When NiGeTe (space group No. 31) is calculated with HSE06, the calculated band gap is 0.00 eV.
We ran HSE06 on BiInBr$_{6}$ (space group No. 5) and found that its calculated band gap is 3.51 eV.
When manganese(III) arsenate (space group No. 14) is calculated with HSE06, the calculated band gap is 2.89 eV.
We ran r2SCAN+rVV10 on Fr$_{6}$BaCl$_{8}$ (space group No. 225) and found that its calculated band gap is 4.96 eV.
We ran HSE06 on Hg$_{3}$HfSe$_{2}$F$_{6}$ (space group No. 164) and found that its calculated band gap is 4.43 eV.
We ran HSE06 on Na$_{2}$Mg$_{2}$F$_{7}$ (space group No. 227) and found that its calculated band gap is 0.00 eV.
We ran r2SCAN on TlAg2AuF8 (space group P-1) and found that its calculated band gap is 1.03 eV.
We ran r2SCAN on Ti$_{11}$Ir$_{4}$Zn$_{9}$ (space group No. 65) and found that its calculated band gap is 0.00 eV.
When CaGd$_{2}$O$_{4}$ (space group No. 63) is calculated with r2SCAN, the calculated band gap is 3.40 eV.
When Cs2KBO3 (space group C2) is calculated with HSE06, the calculated band gap is 4.03 eV.
When CuInHfS$_{3}$ (space group No. 63) is calculated with HSE06, the calculated band gap is 1.47 eV.
When nickel(II) aluminate (space group No. 8) is calculated with r2SCAN+U, the calculated band gap is 2.87 eV. When NiAl2O4 (spinel, Fd-3m) is measured, the optical gap is 3.34 eV (ceramic, 298 K, UV-Vis absorption).